First-principles data

With r2SCAN + T-matrix and Boltzmann transport, we obtain for W on Ga's site in alpha-Ga2O3 [R-3c] (charge +3, no free-carrier scattering, 1e20 defects/cm³, averaged over directions) (remark: this method missed its lab check on dopants that give free carriers) a lattice thermal conductivity κL at room temperature in the mass-only approximation for defect scattering of 14.0 W/m-K. With r2SCAN + T-matrix and Boltzmann transport, we obtain for interstitial Pt (Pt_i) in beta-Si3N4 (isotropic average, with 1e20 neutral defects per cm³) (remark: this method missed its lab check; may not be converged in the phonon mesh; the change in the bonds probably reaches beyond the atoms calculated; this method makes the pure crystal's conductivity far too high) a lattice thermal conductivity at room temperature with defect scattering from force-constant changes only (defect mass neglected) of 129 W/m-K. With r2SCAN + T-matrix and Boltzmann transport, we obtain for Pt replacing Al (Pt_Al) in corundum (Al2O3) (q = -3, Pt relaxed off-site, no electron–phonon scattering, defect density 1e20 cm⁻³, isotropic average) (remark: this method missed its lab check on dopants that give free carriers; may not be converged in the phonon mesh) a lattice thermal conductivity κL at room temperature in the mass-only approximation for defect scattering of 27.7 W/m-K. Calculations on Sn replacing C (Sn_C) in 3C-SiC [F-43m] (1 × 10^20 defects per cm^3, each with charge +2 and 2 unpaired electrons, no phonon scattering by free carriers) with r2SCAN + T-matrix and Boltzmann transport (remark: this method missed its lab check on dopants that give free carriers; the defect's scattering is probably a little low; leaves out scattering by the defect's spin or reorientation; may not be converged in the phonon mesh; rough, as its electronic state depends on the k-points) yield a κL (300 K, boundary MFP 20 nm) of 26.0 W/m-K, a κL (300 K, boundary MFP 100 nm) of 49.7 W/m-K and a κL (300 K, boundary MFP 1000 nm) of 72.2 W/m-K.